formula	case	functional	remark	mean bond distance of the stretching bonds [Å]
otherwise clean Si(001)-(2×1) surface	band of the Si-Si stretch of SiH2 bonded to two Si (mixed with the motion of the slab's own bonds; the lower in wavenumber of 2 such; one mode per cell) at the reacting site before the step SiH2* → Si* + H2(g) (bridging the two atoms of one dimer (Si and Si)), 2.4 nm² supercell	rev-vdW-DF2	-	2.337
amorphous SiO2 with a surface OH density of 4.1 nm⁻²	band of the symmetric C-H stretch of CH2 bonded to C and N (mixed with the symmetric C-H stretch of CH3 bonded to N; 2 modes per cell) at the reacting site before the step O-H* + O-Hf(NEtMe)3* → (O)2Hf(NEtMe)2* + HNEtMe (earlier: Hf(NEtMe)4 binds at O-H and loses NEtMe as HNEtMe), 1.5 nm² supercell	PBEsol	one small patch, and a learned potential made the glass	1.113
β-Si3N4(10-10) covered with NH2 (4.5 nm⁻²) and NH (4.5 nm⁻²)	band of the Si-N stretch of NH2 bonded to Si (mixed with the motion of the slab's own bonds; 3 modes per cell), 1.3 nm² supercell	HSE06-D3(BJ)	-	1.727
OH-terminated α-Al2O3(0001) with 15.3 bridging OH nm⁻²	band of the Si-O stretch of O bonded to two Al and Si (mixed with the skeletal bend at Si bonded to three C and O; one mode per cell) at the reacting site after the step O-H* + SiMe3Cl → O-SiMe3* + HCl, 1.4 nm² supercell	PBEsol	the product may have lower forms	1.671
hydroxylated monoclinic HfO2(-111), with 2.3 terminal OH and 2.3 bridging OH per nm²	band of the O-H stretch of OH bonded to Hf (one mode per cell) at the reacting site before the step O-H* + Hf(OMe)4 → O-Hf(OMe)3* + MeOH, 1.3 nm² cell	rev-vdW-DF2	-	0.972
clean Si0.25Ge0.75(001)-2×1	band of the Si-H stretch of SiH bonded to two Ge and Si (one mode per cell) at the reacting site after the step SiH4(g) → SiH3* + H* (at the two atoms of one dimer (bare Si and bare Si)), 2.5 nm² supercell	rev-vdW-DF2	the product may have lower forms	1.508
otherwise hydrogen-covered (11-20) face of 4H-SiC	band of the Si-H stretch of SiH bonded to three C (the higher in wavenumber of 2 such; 2 modes per cell) at the reacting site after the step SiH4(g) → SiH3* + H* (at two bonded surface atoms (bare Si and bare C)), 1.1 nm² supercell	rev-vdW-DF2	the product may have lower forms	1.492
Ge(001)-(2×1):H surface (termination intact outside the sites involved)	band of the antisymmetric Si-H stretch of SiH3 bonded to Ge (4 modes per cell) at the reacting site after the step Si2H6(g) → SiH3* + SiH3* (at the two atoms of one dimer (bare Ge and bare Ge)), 2.6 nm² supercell	rev-vdW-DF2	the product may have lower forms	1.496
hydroxylated (111) facet of bixbyite-structured In2O3 with 3.4 bridged OH groups/nm²	band of the In-O stretch of OH bonded to Hf and In (mixed with the skeletal bend at Hf bonded to three Cl and two O; skeletal bend at OH bonded to three In; one mode per cell) at the reacting site after the step O-H* + HfCl4 → O-HfCl3* + HCl, 1.8 nm² supercell	rev-vdW-DF2	the product may have lower forms	2.197